1. BeGePSb [Cc]: PET-MAD-S 1.6 (machine-learned potential) volume 21.1 Å³ per atom
2. In3GaAl2Sb5P [Cm]: r2SCAN meta-GGA hole mass (harmonic mean over directions) 0.115 m_e, median energy of the optical transitions 3.464 eV